{"compound": "SnCdS2", "space_group": "C2, No. 5", "system": "constrained to the SnHgS2 lattice", "method": "hybrid DFT (HSE06)", "calculated minimum direct energy gap [eV]": 1.711}
{"compound": "Sc5YN6", "space_group": "P-3m1", "method": "DFT (PBEsol)", "E_form [eV per atom]": -2.04}
{"compound": "Al2ZrO5", "space_group": "Cmcm, No. 63", "method": "r2SCAN+D3(BJ)", "one-third of the trace of the high-frequency dielectric tensor": 3.441, "static refractive index n(0) averaged over directions": 1.855}
{"compound": "hcp cobalt metal", "method": "DFT-LDA", "remark": "without LO-TO splitting", "top zone-centre optical mode [cm⁻¹]": 276}